Simulation summary

crystal & system & functional & remark & result \\
\hline
isolated Si⁰–Y⁰ atom pair & lowest electronic state found, head-on collision, by centre-of-mass energy & scalar-relativistic ωB97M-V & not checked against measurements & minimum approach distance at an energy of 1000 eV 0.516 Å; minimum approach distance at an energy of 3000 eV 0.3405 Å \\
isolated He⁰–Ti⁰ atom pair & lowest electronic state found, head-on collision, by centre-of-mass energy & scalar-relativistic ωB97M-V & not checked against measurements & minimum approach distance at an energy of 1000 eV 0.2101 Å; minimum approach distance at an energy of 3000 eV 0.1082 Å \\
isolated He⁰–Nb⁰ atom pair & lowest electronic state found, head-on collision, by centre-of-mass energy & scalar-relativistic PBE0 & not checked against measurements & minimum approach distance at an energy of 1 eV 1.596 Å; minimum approach distance at an energy of 3 eV 1.396 Å; minimum approach distance at an energy of 10 eV 1.152 Å; minimum approach distance at an energy of 30 eV 0.905 Å; minimum approach distance at an energy of 100 eV 0.640 Å; minimum approach distance at an energy of 300 eV 0.4422 Å \\
isolated Zr⁰–I⁰ atom pair & lowest electronic state found, head-on collision, by centre-of-mass energy & scalar-relativistic PBE0 & not checked against measurements & minimum approach distance at an energy of 1000 eV 0.706 Å; minimum approach distance at an energy of 3000 eV 0.502 Å \\
an isolated pair of neutral Al and Ni atoms & lowest electronic state found, head-on collision, by centre-of-mass energy & scalar-relativistic r2SCAN & not checked against measurements & minimum approach distance at an energy of 1000 eV 0.4467 Å; minimum approach distance at an energy of 3000 eV 0.2959 Å \\
isolated Cu⁰–In⁰ atom pair & lowest electronic state found, head-on collision, by centre-of-mass energy & scalar-relativistic ωB97M-V & not checked against measurements & minimum approach distance at an energy of 1000 eV 0.621 Å; minimum approach distance at an energy of 3000 eV 0.4495 Å \\
isolated Cl⁰–Ti⁰ atom pair & lowest electronic state found, head-on collision, by centre-of-mass energy & scalar-relativistic LDA & not checked against measurements & minimum approach distance at an energy of 1 eV 1.571 Å; minimum approach distance at an energy of 3 eV 1.518 Å; minimum approach distance at an energy of 10 eV 1.388 Å; minimum approach distance at an energy of 30 eV 1.192 Å; minimum approach distance at an energy of 100 eV 0.924 Å; minimum approach distance at an energy of 300 eV 0.704 Å \\
isolated K⁰–Cd⁰ atom pair & lowest electronic state found, head-on collision, by centre-of-mass energy & scalar-relativistic MP2 & not checked against measurements & minimum approach distance at an energy of 1000 eV 0.591 Å; minimum approach distance at an energy of 3000 eV 0.4007 Å \\
isolated Be⁰–Sc⁰ atom pair & lowest electronic state found, head-on collision, by centre-of-mass energy & scalar-relativistic PBE0 & not checked against measurements & minimum approach distance at an energy of 1 eV 1.858 Å; minimum approach distance at an energy of 3 eV 1.587 Å; minimum approach distance at an energy of 10 eV 1.204 Å; minimum approach distance at an energy of 30 eV 0.945 Å; minimum approach distance at an energy of 100 eV 0.690 Å; minimum approach distance at an energy of 300 eV 0.4597 Å \\
an isolated pair of neutral He and Tl atoms & lowest electronic state found, head-on collision, by centre-of-mass energy & scalar-relativistic MP2 & not checked against measurements; lacks spin-orbit coupling, which matters here & minimum approach distance at an energy of 1 eV 1.909 Å; minimum approach distance at an energy of 3 eV 1.590 Å; minimum approach distance at an energy of 10 eV 1.255 Å; minimum approach distance at an energy of 30 eV 0.977 Å; minimum approach distance at an energy of 100 eV 0.700 Å \\
isolated Ti⁰–Ir⁰ atom pair & lowest electronic state found, head-on collision, by centre-of-mass energy & scalar-relativistic LDA & not checked against measurements & minimum approach distance at an energy of 300 eV 0.843 Å; minimum approach distance at an energy of 1000 eV 0.631 Å; minimum approach distance at an energy of 3000 eV 0.4514 Å \\
isolated Fe⁰–Sr⁰ atom pair & lowest electronic state found, head-on collision, by centre-of-mass energy & scalar-relativistic Hartree-Fock & not checked against measurements & minimum approach distance at an energy of 3 eV 2.283 Å; minimum approach distance at an energy of 10 eV 1.705 Å; minimum approach distance at an energy of 30 eV 1.334 Å; minimum approach distance at an energy of 100 eV 1.028 Å; minimum approach distance at an energy of 300 eV 0.806 Å; minimum approach distance at an energy of 1000 eV 0.584 Å \\
isolated Fe⁰–Rb⁰ atom pair & lowest electronic state found, head-on collision, by centre-of-mass energy & scalar-relativistic CCSD(T) & not checked against measurements & minimum approach distance at an energy of 1 eV 2.205 Å; minimum approach distance at an energy of 3 eV 1.899 Å; minimum approach distance at an energy of 30 eV 1.298 Å; minimum approach distance at an energy of 100 eV 1.025 Å; minimum approach distance at an energy of 300 eV 0.803 Å; minimum approach distance at an energy of 1000 eV 0.578 Å \\
isolated C⁰–Na⁰ atom pair & lowest electronic state found, head-on collision, by centre-of-mass energy & scalar-relativistic LDA & not checked against measurements & minimum approach distance at an energy of 1 eV 1.525 Å; minimum approach distance at an energy of 3 eV 1.417 Å; minimum approach distance at an energy of 10 eV 1.149 Å; minimum approach distance at an energy of 30 eV 0.863 Å; minimum approach distance at an energy of 100 eV 0.616 Å; minimum approach distance at an energy of 300 eV 0.4331 Å \\
isolated Li⁰–Pd⁰ atom pair & lowest electronic state found, head-on collision, by centre-of-mass energy & scalar-relativistic MP2 & not checked against measurements & minimum approach distance at an energy of 1000 eV 0.3231 Å; minimum approach distance at an energy of 3000 eV 0.1903 Å \\
isolated Ne⁰–Ag⁰ atom pair & lowest electronic state found, head-on collision, by centre-of-mass energy & scalar-relativistic CCSD(T) & not checked against measurements & minimum approach distance at an energy of 1000 eV 0.4887 Å; minimum approach distance at an energy of 3000 eV 0.3205 Å \\
an isolated pair of neutral Tl atoms & lowest electronic state found, head-on collision, by centre-of-mass energy & scalar-relativistic Hartree-Fock & not checked against measurements & minimum approach distance at an energy of 300 eV 1.079 Å; minimum approach distance at an energy of 1000 eV 0.815 Å; minimum approach distance at an energy of 3000 eV 0.609 Å \\
isolated Si⁰–Hf⁰ atom pair & lowest electronic state found, head-on collision, by centre-of-mass energy & scalar-relativistic MP2 & not checked against measurements & minimum approach distance at an energy of 300 eV 0.790 Å; minimum approach distance at an energy of 1000 eV 0.559 Å \\
isolated Sr⁰–Ta⁰ atom pair & lowest electronic state found, head-on collision, by centre-of-mass energy & scalar-relativistic ωB97M-V & not checked against measurements; lacks spin-orbit coupling, which matters here & minimum approach distance at an energy of 1 eV 2.394 Å; minimum approach distance at an energy of 3 eV 2.074 Å; minimum approach distance at an energy of 10 eV 1.754 Å; minimum approach distance at an energy of 30 eV 1.484 Å; minimum approach distance at an energy of 100 eV 1.190 Å \\
pair of neutral Mg atoms in vacuum & lowest electronic state found, head-on collision, by centre-of-mass energy & scalar-relativistic LDA & not checked against measurements & minimum approach distance at an energy of 1 eV 2.327 Å; minimum approach distance at an energy of 3 eV 1.985 Å; minimum approach distance at an energy of 10 eV 1.474 Å; minimum approach distance at an energy of 30 eV 1.076 Å; minimum approach distance at an energy of 100 eV 0.793 Å; minimum approach distance at an energy of 300 eV 0.569 Å \\
isolated Si⁰–Bi⁰ atom pair & lowest electronic state found, head-on collision, by centre-of-mass energy & scalar-relativistic LDA & not checked against measurements & minimum approach distance at an energy of 300 eV 0.838 Å; minimum approach distance at an energy of 1000 eV 0.595 Å; minimum approach distance at an energy of 3000 eV 0.4131 Å \\
pair of neutral O atoms in vacuum & lowest electronic state found, head-on collision, by centre-of-mass energy & scalar-relativistic MP2 & not checked against measurements; the basis may hold a barely bound electron too tightly & minimum approach distance at an energy of 30 eV 0.724 Å \\
isolated La⁰–Ta⁰ atom pair & lowest electronic state found, head-on collision, by centre-of-mass energy & scalar-relativistic Hartree-Fock & not checked against measurements; lacks spin-orbit coupling, which matters here & minimum approach distance at an energy of 3 eV 2.048 Å; minimum approach distance at an energy of 10 eV 1.807 Å; minimum approach distance at an energy of 30 eV 1.559 Å; minimum approach distance at an energy of 100 eV 1.272 Å; minimum approach distance at an energy of 300 eV 1.013 Å \\
isolated P⁰–Kr⁰ atom pair & lowest electronic state found, head-on collision, by centre-of-mass energy & scalar-relativistic Hartree-Fock & not checked against measurements & minimum approach distance at an energy of 1 eV 2.709 Å; minimum approach distance at an energy of 3 eV 2.251 Å; minimum approach distance at an energy of 10 eV 1.673 Å; minimum approach distance at an energy of 30 eV 1.358 Å; minimum approach distance at an energy of 100 eV 1.042 Å; minimum approach distance at an energy of 300 eV 0.753 Å \\
isolated Ar⁰–Ru⁰ atom pair & lowest electronic state found, head-on collision, by centre-of-mass energy & scalar-relativistic r2SCAN & not checked against measurements & minimum approach distance at an energy of 1000 eV 0.563 Å; minimum approach distance at an energy of 3000 eV 0.3853 Å \\
isolated S⁰–Cs⁰ atom pair & lowest electronic state found, head-on collision, by centre-of-mass energy & scalar-relativistic r2SCAN & not checked against measurements & minimum approach distance at an energy of 1000 eV 0.585 Å; minimum approach distance at an energy of 3000 eV 0.3935 Å \\
isolated Sb⁰–Bi⁰ atom pair & lowest electronic state found, head-on collision, by centre-of-mass energy & scalar-relativistic MP2 & not checked against measurements & minimum approach distance at an energy of 300 eV 1.051 Å \\
isolated Rh⁰–Au⁰ atom pair & lowest electronic state found, head-on collision, by centre-of-mass energy & scalar-relativistic ωB97M-V & not checked against measurements & minimum approach distance at an energy of 1000 eV 0.741 Å; minimum approach distance at an energy of 3000 eV 0.545 Å \\
isolated Fe⁰–Hf⁰ atom pair & lowest electronic state found, head-on collision, by centre-of-mass energy & scalar-relativistic r2SCAN & not checked against measurements; lacks spin-orbit coupling, which matters here & minimum approach distance at an energy of 1 eV 1.559 Å; minimum approach distance at an energy of 3 eV 1.505 Å; minimum approach distance at an energy of 10 eV 1.389 Å; minimum approach distance at an energy of 30 eV 1.236 Å; minimum approach distance at an energy of 100 eV 1.029 Å \\
isolated N⁰–Ta⁰ atom pair & lowest electronic state found, head-on collision, by centre-of-mass energy & scalar-relativistic Hartree-Fock & not checked against measurements; lacks spin-orbit coupling, which matters here & minimum approach distance at an energy of 1 eV 1.413 Å; minimum approach distance at an energy of 3 eV 1.353 Å; minimum approach distance at an energy of 10 eV 1.228 Å; minimum approach distance at an energy of 30 eV 1.064 Å; minimum approach distance at an energy of 100 eV 0.854 Å \\
isolated Ca⁰–Se⁰ atom pair & lowest electronic state found, head-on collision, by centre-of-mass energy & scalar-relativistic CCSD(T) & not checked against measurements; less sure, as one determinant describes the pair poorly & minimum approach distance at an energy of 30 eV 1.348 Å \\
isolated Cl⁰–Y⁰ atom pair & lowest electronic state found, head-on collision, by centre-of-mass energy & scalar-relativistic CCSD(T) & not checked against measurements & minimum approach distance at an energy of 3000 eV 0.3659 Å \\